Calculated properties

Compound & Symmetry & Case & Functional & Remark & Result & experiment \\
\hline
1T-TaS$_{2}$ & P$\bar{3}$m1, trigonal & $\mathrm{P_{S}}$, 1/18 substitution & PBE+D3(BJ) & - & lattice constant a 3.334 angstrom; c-axis lattice parameter 5.734 angstrom; average bond length at the dopant site (3 nearest neighbors) 2.469 angstrom; per-atom volume change ΔV/V$_{0}$ -0.385 % & - \\
Ru3Rh & P-6m2 & neutral Rh-on-Ru antisite (next to 12 Ru), 36-atom cell, Ru-rich & DFT-r2SCAN & - & ΔE$_{f}$ 0.20 eV & - \\
tetragonal HfO$_{2}$ (100) surface & - & t$_{film}$ = 10.7 Å & DFT-r2SCAN & doubtful: it includes the strain energy of another functional's geometry & surface energy σ 1.34 J/m2 & - \\
ZnSnSe$_{2}$ & Pm, monoclinic & $\mathrm{Sb_{Sn}}$, 1/8 substitution & DFT-PBEsol & doubtful & net μ$_{spin}$ per cell 0.973 μ_B & - \\
TiGeSi & P2/c, monoclinic & - & PET-OMat-S (machine-learned potential) & - & volume per atom 15.2 Å³ per atom & - \\
Ga3SeS2 & C2/m & - & PBE+D3(BJ) & - & lattice constant a 19.00 angstrom; cell parameter along the b axis 3.663 angstrom; c-axis lattice parameter 8.068 angstrom; crystallographic density D$_{x}$ 4.313 g/cm3; mean NN distance 2.368 angstrom; ∠(a, c) of the conventional cell 104.9 ° & - \\
LiNbO3-type LiTaO$_{3}$ (11$\bar{2}$0) surface & - & t$_{film}$ = 5.2 Å & DFT-r2SCAN & - & calculated minimum vertical band gap 4.441 eV & bulk LiTaO3 (R3c): smallest direct gap = 4.9 eV (298 K) \\
Zr$_{3}$NbN$_{4}$ & I4/mmm, tetragonal & neutral $\mathrm{Va_{Zr}}$ (site 2 of 3), periodic cell with 32 atoms & r²SCAN+rVV10 & - & density of states N(E) averaged over approximately E$_{F}$ ± 0.4 eV 0.389 states/eV per atom & - \\
NaSrP (10$\bar{1}$0) surface & P$\bar{6}$2m, hexagonal & t$_{film}$ = 13.3 Å & DFT-PBEsol & doubtful: it includes the strain energy of another functional's geometry & surface energy σ 0.73 J/m2 & - \\
HfIr$_{3}$ & - & (111) surface slab, thickness ≈ 9 Å, Zr substituted for the outermost Hf & DFT-PBEsol & - & density of states N(E) averaged over approximately E$_{F}$ ± 0.2 eV 1.104 states/eV per atom & - \\
Ta$_{2}$NbSi$_{6}$ (001) surface & C222, orthorhombic & t$_{film}$ = 19.8 Å & DFT-PBE & - & WF 4.21 eV & - \\
Ti$_{2}$HfCN$_{2}$ (010) surface & Imm2, orthorhombic & t$_{film}$ = 4.3 Å & DFT-PBEsol & - & WF 2.78 eV & - \\